Computed values

At the r2SCAN level, Al3 Mn2 Ru1 (No. 123) (remark: doubtful) shows a ΔHf of -0.46 eV per atom.